Simulation summary

crystal & symmetry & system & theory & result & lab value \\
\hline
IrRhCu$_{6}$ & #187 & at 12 GPa & r²SCAN & calculated E$_{gap}$ 0.0 eV & - \\
ZrCuSi$_{2}$ & #129 & -2% biaxial strain in the (001) plane & PET-MAD-S 1.6 (machine-learned potential) & total energy per atom referenced to zero strain 9.220 meV/atom; average in-plane stress (σ$_{xx}$ + σ$_{yy}$)/2 (tensile > 0) -4.981 GPa & - \\
zinc-blende AlAs & #216 & +1% biaxial strain in the (001) plane, other dimensions held & CHGNet 0.3.0 (machine-learned potential) & lowest zone-center optical phonon frequency (negative if imaginary) 216.9 cm⁻¹ & - \\
Sc6InN7 & R-3m & +1% biaxial strain in the (0001) plane & GGA-PBEsol & total energy per atom referenced to zero strain 3.171 meV/atom; average in-plane stress (σ$_{xx}$ + σ$_{yy}$)/2 (tensile > 0) 4.626 GPa & - \\
TaNb$_{2}$C$_{3}$ & #71 & - & PET-MAD-S 1.6 (machine-learned potential) & Voigt–Reuss–Hill shear modulus 123.8 GPa; polycrystalline Young's modulus (Hill) 315.0 GPa; Poisson's ratio (Hill) 0.272; longitudinal sound velocity v$_{l}$ (polycrystalline) 6.322 km/s; aggregate shear-wave velocity V$_{S}$ 3.538 km/s; elastic Debye temperature θ$_{D}$ 523.0 K & - \\
ordered Mg$_{0.5}$Zn$_{0.5}$O & #166 & +3.6% shear strain between [11-20] and [1-100] & GGA-PBE & avg. NN distance r$_{NN}$ 2.119 Å; minimum first-shell coordination distance d$_{min}$ of Mg 2.102 Å; first-shell Mg bond distance (max.) 2.164 Å & - \\
ordered Si$_{0.5}$Ge$_{0.25}$Sn$_{0.25}$ & #160 & +2.4% uniaxial strain along [1-100] & GGA-PBEsol & lowest zone-center optical phonon frequency (negative if imaginary) 57.69 cm⁻¹ & - \\
RuCoNiAl & #216 & - & GGA-PBEsol & elastic constant C$_{12}$ 202.7 GPa; elastic constant C$_{44}$ 156.2 GPa; maximum local spin moment 0.969 μ_B; Drude ħω_p (rms average over x, y and z) 3.263 eV; direction-averaged ρλ 11.16 10⁻¹⁶ Ω m²; Poisson's ratio (Hill) 0.348 & - \\
tetragonal Fe2As & P4/nmm & +1.5% biaxial strain in the (001) plane & r²SCAN & average DOS within approximately ±0.2 eV of the Fermi level 0.676 states/eV per atom; spin polarization near E$_{F}$ -35.09 %; maximum local spin moment 2.923 μ_B & unstrained Fe2As (P4/nmm): ordered moment = 1.28 μB (for Fe, 290 K, Fe I site) \\
α-cristobalite GaPO$_{4}$ & - & +1.6% uniaxial strain along [010], other dimensions held & GGA-PBEsol & avg. NN distance r$_{NN}$ 1.589 Å; minimum first-shell coordination distance d$_{min}$ of P 1.541 Å; first-shell P bond distance (max.) 1.543 Å & - \\
Sc$_{2}$InN$_{3}$ & #71 & - & GGA-PBEsol & calculated smallest valence-to-conduction band gap at the same k-point 1.586 eV & - \\
Ge$_{2}$Sc$_{2}$Te$_{5}$ & #164 & -2.4% biaxial strain in the (0001) plane & rVV10 & unit-cell parameter a 4.133 Å; unit-cell edge length c 17.55 Å; ρ$_{calc}$ 5.583 g cm⁻³; avg. NN distance r$_{NN}$ 2.933 Å; minimum first-shell coordination distance d$_{min}$ of Ge 2.990 Å; first-shell Ge bond distance (max.) 3.014 Å & - \\